When orthorhombic LaAu10Zn2 [Fmmm, orthorhombic] is calculated with r²SCAN, the ε′(633 nm) is -16 and the optical dielectric constant (imaginary part, 633 nm) is 16. When orthorhombic Ba3CuGa4 [Pmmn, orthorhombic] is calculated with r²SCAN, the ε′(633 nm) is 2.2 and the optical dielectric constant (imaginary part, 633 nm) is 17.